{"compound": "Ra2Sn", "space_group": "Fm-3m", "method": "PBEsol", "mean carrier speed at the Fermi energy [10⁵ m/s]": 1.941, "Voigt–Reuss–Hill shear modulus [GPa]": 9.62, "Young's modulus (Voigt–Reuss–Hill average) [GPa]": 24.51, "stiffness matrix element C11 [GPa]": 37.67, "stiffness matrix element C12 [GPa]": 8.36, "stiffness matrix element C44 [GPa]": 7.21}